Simulation summary

compound, case, functional, remark, quadrupole coupling C_Q of ¹⁷O [MHz], field-gradient asymmetry η
a-InGaZnO4 at a low density of 5.53 g/cm³, "O atom (bonded to 2 In, 1 Ga and 1 Zn; 3.44 Å from the defect) at interstitial H (charge +1; as a hydroxyl; nearest metals Zn at 2.3 Å, Ga at 2.4 Å, Zn at 2.8 Å, Zn at 2.9 Å and Zn at 3.1 Å)", DFT-r2SCAN, such values missed their lab check; a learned potential made the glass, -2.29, 0.36